| formula | space group | method | result |
|---|---|---|---|
| SnLi2Sb | Fm-3m, No. 225 | DFT (r2SCAN) | net transport spin polarization along the majority-spin direction 0.0 %; lowest plasma frequency ωp along any direction 9.31 eV; maximum directional plasma frequency ωp,max 9.31 eV; ρλ figure of merit 8.1 10⁻¹⁶ Ω m²; ρλ along the best axis 8.1 10⁻¹⁶ Ω m²; ρ0λ along the worst transport axis 8.1 10⁻¹⁶ Ω m² |
| Hg3Ag2Y3 | P-62m, No. 189 | r²SCAN+rVV10 | net transport spin polarization along the majority-spin direction 0.0 %; r.m.s. velocity on the Fermi surface 5.11 10⁵ m/s; lowest plasma frequency ωp along any direction 4.01 eV; ρλ figure of merit 12.2 10⁻¹⁶ Ω m²; ρλ along the best axis 7.4 10⁻¹⁶ Ω m²; ρ0λ along the worst transport axis 18.0 10⁻¹⁶ Ω m² |
| Pb2Ag5O6 | P-31m, No. 162 | DFT (r2SCAN) | net transport spin polarization along the majority-spin direction 0.0 %; lowest plasma frequency ωp along any direction 1.96 eV; maximum directional plasma frequency ωp,max 2.64 eV; ρλ figure of merit 49.7 10⁻¹⁶ Ω m²; ρλ along the best axis 42.1 10⁻¹⁶ Ω m²; ρ0λ along the worst transport axis 78.3 10⁻¹⁶ Ω m² |
| Lu3LiO4 | Pm-3m, No. 221 | DFT (r2SCAN) | net transport spin polarization along the majority-spin direction 0.0 %; lowest plasma frequency ωp along any direction 6.07 eV; maximum directional plasma frequency ωp,max 6.07 eV; ρλ figure of merit 13.1 10⁻¹⁶ Ω m²; ρλ along the best axis 13.1 10⁻¹⁶ Ω m²; ρ0λ along the worst transport axis 13.1 10⁻¹⁶ Ω m² |
| TlMgY | P-62m, No. 189 | r²SCAN+rVV10 | net transport spin polarization along the majority-spin direction 0.0 %; r.m.s. velocity on the Fermi surface 4.59 10⁵ m/s; lowest plasma frequency ωp along any direction 1.11 eV; ρλ figure of merit 114.6 10⁻¹⁶ Ω m²; ρλ along the best axis 65.0 10⁻¹⁶ Ω m²; ρ0λ along the worst transport axis 185.6 10⁻¹⁶ Ω m² |
| Ag3O | P-31m | DFT (r2SCAN) | net transport spin polarization along the majority-spin direction 0.0 % |
| WReTe2 | P-6 | r²SCAN+rVV10 | net transport spin polarization along the majority-spin direction 62 %; r.m.s. velocity on the Fermi surface 1.89 10⁵ m/s; lowest plasma frequency ωp along any direction 0.39 eV; ρλ figure of merit 91.3 10⁻¹⁶ Ω m²; ρλ along the best axis 36.3 10⁻¹⁶ Ω m²; ρ0λ along the worst transport axis 376.9 10⁻¹⁶ Ω m² |
| CaLiGe2 | Pnma, No. 62 | DFT-PBEsol | net transport spin polarization along the majority-spin direction 0.0 %; plasma frequency ratio (largest/intermediate) 1.5 |
| Ir2Y5 | C2/c, No. 15 | DFT (r2SCAN) | net transport spin polarization along the majority-spin direction 0.0 %; lowest plasma frequency ωp along any direction 1.49 eV; maximum directional plasma frequency ωp,max 2.05 eV; ρλ figure of merit 32.7 10⁻¹⁶ Ω m²; ρλ along the best axis 25.7 10⁻¹⁶ Ω m²; ρ0λ along the worst transport axis 42.0 10⁻¹⁶ Ω m² |
| Lu2NBr2 | R-3m, No. 166 | DFT (r2SCAN) | net transport spin polarization along the majority-spin direction 0.0 %; lowest plasma frequency ωp along any direction 0.76 eV; maximum directional plasma frequency ωp,max 4.09 eV; ρλ figure of merit 26.4 10⁻¹⁶ Ω m²; ρλ along the best axis 17.9 10⁻¹⁶ Ω m²; ρ0λ along the worst transport axis 435.6 10⁻¹⁶ Ω m² |
| MgGa2 | P63/mmc | DFT (r2SCAN) | net transport spin polarization along the majority-spin direction 0.0 %; lowest plasma frequency ωp along any direction 4.29 eV; maximum directional plasma frequency ωp,max 5.33 eV; ρλ figure of merit 17.7 10⁻¹⁶ Ω m²; ρλ along the best axis 15.7 10⁻¹⁶ Ω m²; ρ0λ along the worst transport axis 23.9 10⁻¹⁶ Ω m² |
| Lu4CuTe8 | Pm | r²SCAN+rVV10 | net transport spin polarization along the majority-spin direction 0.0 %; r.m.s. velocity on the Fermi surface 12.72 10⁵ m/s; lowest plasma frequency ωp along any direction 0.13 eV; ρλ figure of merit 55.3 10⁻¹⁶ Ω m²; ρλ along the best axis 18.8 10⁻¹⁶ Ω m²; max. plasma freq. 6.23 eV |
| Bi2Rh6Cs3As4 | I4/mmm, No. 139 | DFT (r2SCAN) | net transport spin polarization along the majority-spin direction 0.0 %; lowest plasma frequency ωp along any direction 0.70 eV; maximum directional plasma frequency ωp,max 3.68 eV; ρλ figure of merit 28.8 10⁻¹⁶ Ω m²; ρλ along the best axis 19.6 10⁻¹⁶ Ω m²; ρ0λ along the worst transport axis 456.5 10⁻¹⁶ Ω m² |
| Y3Ge3H2 | Cmcm, No. 63 | r²SCAN+rVV10 | net transport spin polarization along the majority-spin direction 0.0 %; r.m.s. velocity on the Fermi surface 3.67 10⁵ m/s; lowest plasma frequency ωp along any direction 1.38 eV; ρλ figure of merit 31.3 10⁻¹⁶ Ω m²; ρλ along the best axis 15.4 10⁻¹⁶ Ω m²; ρ0λ along the worst transport axis 104.2 10⁻¹⁶ Ω m² |
| CuLaSb2 | P4/nmm, No. 129 | r²SCAN+rVV10 | net transport spin polarization along the majority-spin direction 0.0 %; r.m.s. velocity on the Fermi surface 7.91 10⁵ m/s; lowest plasma frequency ωp along any direction 1.50 eV; ρλ figure of merit 21.0 10⁻¹⁶ Ω m²; ρλ along the best axis 15.1 10⁻¹⁶ Ω m²; ρ0λ along the worst transport axis 93.1 10⁻¹⁶ Ω m² |
| AgPd5Se | P4/mmm, No. 123 | r²SCAN+rVV10 | net transport spin polarization along the majority-spin direction 0.0 %; r.m.s. velocity on the Fermi surface 6.03 10⁵ m/s; lowest plasma frequency ωp along any direction 4.24 eV; ρλ figure of merit 14.4 10⁻¹⁶ Ω m²; ρλ along the best axis 10.4 10⁻¹⁶ Ω m²; ρ0λ along the worst transport axis 17.8 10⁻¹⁶ Ω m² |